First-principles data

Li3Fe4MoO8 [C2/m]; r2SCAN+U (remark: the magnetic order is undecided); magnetic moment: 0.06 μB per atom
Cs₅AuSn₄ intermetallic [P1̄]; a learned potential, which relaxed it where DFT didn't; average atomic volume at the MLIP-relaxed geometry: 46.76 A^3/atom; E_form (relaxed and evaluated with an ML potential): -0.310 eV atom⁻¹; energy relative to competing phases after MLIP-only relaxation: 38 meV/atom
TmAgSn₂Te₄ (thulium silver tin telluride) [Cmmm]; r2SCAN meta-GGA (remark: 4f moments left out); magnetic moment: 0.00 μB per atom
Mn₆CuSb₆ (manganese copper antimonide) [P6̄2m]; r2SCAN meta-GGA; average volume per atom: 20.7 A^3/atom